NbMoSe4 [Pm]
functional: HSE06+D3(BJ)
volume: 19.3 Å³ per atom

ordered Bi2Se1.5Te1.5 [R3m], +0.8% axial strain in the [11-20] direction
functional: r²SCAN+D3(BJ)
volume: 32.0 Å³ per atom